Simulation summary

Calculations on tetragonal Hf$_{4}$NbIr$_{3}$ (I4/mmm, tetragonal) with r²SCAN yield a bulk modulus of 201 GPa.
With r²SCAN+U, we obtain for ThPaV2O8 (I-4) a net spin moment (with spin-orbit coupling) of 2.99 μB per formula unit.
Calculations on trigonal Sc$_{2}$CBr$_{2}$ (P$\bar{3}$m1, trigonal) with r²SCAN+rVV10 yield a theoretical band gap of 0.97 eV.
With r²SCAN, we obtain for orthorhombic HfV$_{5}$Mo$_{6}$ (Immm, orthorhombic) a permittivity at 633 nm (ε1) of -1.2 and a permittivity at 633 nm (ε2) of 28.
With r²SCAN, we obtain for tetragonal HfZr$_{2}$NbO (P4/mmm, tetragonal) a quadrupole coupling size (Zr) of 12.8 MHz, a highest NQR line (Zr) of 3.83 MHz, a field gradient Vzz (Nb) of 1.67 ×10²¹ V/m², a field gradient's asymmetry (Nb) of 0.00, a quadrupole coupling size (Nb) of 12.9 MHz and a highest NQR line (Nb) of 2.15 MHz.
With r²SCAN, we obtain for Pd7Ge (Fm-3m) a formation energy of -0.18 eV/atom.
Calculations on Ta6PtIn (Pm-3) with r²SCAN yield a volume of 17.9 Å³/atom.
With HSE, we obtain for HgZn3(CO3)4 (R32) a theoretical band gap of 3.98 eV.
With r²SCAN+rVV10, we obtain for tetragonal La$_{4}$Ni$_{3}$Sb$_{8}$ (I$\bar{4}$2m, tetragonal) a resistivity times mean free path along worst axis of 112 ×10⁻¹⁶ Ω m².
With HSE, we obtain for orthorhombic RbTiCl$_{5}$ (Imm2, orthorhombic) a theoretical band gap of 3.71 eV.
With r²SCAN+U, we obtain for cubic Ra$_{2}$NbMoO$_{6}$ (Fm$\bar{3}$m, cubic) an energy above hull of 0.0 meV/atom, a density of 8.49 g/cm³ and a formation energy with spin-orbit coupling of -2.945 eV/atom.
Calculations on tetragonal Y$_{2}$Hf$_{2}$Sn$_{2}$N (I4/mmm, tetragonal) with r²SCAN yield a theoretical band gap of 0.00 eV.
Calculations on AgZn3 (P63/mmc) with r²SCAN yield an electrons per atom (filled shells, Ag 4d) of 9.8, a band centre from the Fermi level (filled shells, Ag 4d) of -5.61 eV, an electrons per atom (filled shells, Zn 3d) of 10 and a band centre from the Fermi level (filled shells, Zn 3d) of -7.92 eV.
With r²SCAN, we obtain for SrF (Fddd) a field gradient Vzz (Sr) of 6.55 ×10²¹ V/m², a field gradient's asymmetry (Sr) of 0.19, a quadrupole coupling size (Sr) of 48.3 MHz, a highest NQR line (Sr) of 8.02 MHz, a field gradient Vzz (F) of -0.22 ×10²¹ V/m² and a field gradient's asymmetry (F) of 0.97.
Calculations on cubic Sc$_{2}$AgIn (Fm$\bar{3}$m, cubic) with r²SCAN yield an interband ε2 (3 eV) of 8.3 and an interband ε2 (5 eV) of 7.1.
With r²SCAN+U shifted to the HSE06 gap, we obtain for orthorhombic YCrTiO$_{5}$ (Pbam, orthorhombic) a refractive index at long wavelengths of 2.11, an electronic permittivity of 4.47, a refractive index at 589 nm of 2.17, a birefringence at long wavelengths of 0.033, a birefringence at 589 nm of 0.037 and a Abbe number of 29.
With r²SCAN, we obtain for orthorhombic La$_{3}$Ni$_{2}$Sn$_{3}$ (Cmcm, orthorhombic) an absorption of a small sphere in water (400 to 700 nm) of 15 μm²/μm³ and an absorption of a small sphere in water (700 to 1350 nm) of 5.5 μm²/μm³.
Calculations on triclinic C$_{30}$H$_{34}$ (P$\bar{1}$, triclinic) with r²SCAN+SOC yield a valence spin splitting of 0.00 meV, a valence spin splitting coefficient α of 0.00 eV Å, a conduction spin splitting of 0.00 meV and a conduction spin splitting coefficient α of 0.00 eV Å.
With r²SCAN, we obtain for orthorhombic RhPd$_{3}$Si$_{2}$ (Pmc2$_{1}$, orthorhombic) an electrons per atom (filled shells, Rh 4d) of 8.5, a band centre from the Fermi level (filled shells, Rh 4d) of -2.53 eV, an electrons per atom (filled shells, Pd 4d) of 9.3, a band centre from the Fermi level (filled shells, Pd 4d) of -3.85 eV, an electrons per atom (filled shells, Si 3p) of 2.7 and a band centre from the Fermi level (filled shells, Si 3p) of -4.58 eV.
With r²SCAN, we obtain for monoclinic Sr$_{3}$In$_{2}$(PO$_{4}$)$_{4}$ (P2$_{1}$/c, monoclinic) a mean Bader charge (Sr) of 1.70 e, a mean Bader charge (In) of 2.12 e, a mean Bader charge (P) of 3.87 e and a mean Bader charge (O) of -1.55 e.
With r²SCAN, we obtain for tetragonal Pd$_{4}$Pt$_{5}$In$_{4}$ (I4/m, tetragonal) a volume of 16.5 Å³/atom.
With r²SCAN+rVV10, we obtain for tetragonal Cs$_{3}$Pu$_{2}$Br$_{5}$Cl$_{2}$ (I4/mmm, tetragonal) a sizes of spin moments (with spin-orbit coupling, Pu) of 5.14 μB.
With r²SCAN, we obtain for tetragonal Ti$_{4}$VAu$_{3}$ (P4/mmm, tetragonal) a log moment slope with log volume of 3.92 and a hydrostatic bulk modulus of 136 GPa.
With r²SCAN, we obtain for La3SnO6 (Cmc21) a mean Bader basin volume (La) of 18.8 Å³, a mean Bader basin volume (Sn) of 17.1 Å³ and a mean Bader basin volume (O) of 15.2 Å³.